First-principles data

At the HSE12s level, Ni2YSiGe [P4/nmm] (superlattice with 1/1 periodicity) shows a DOS within ~0.4 eV of E_F of 0.369 states/eV per atom.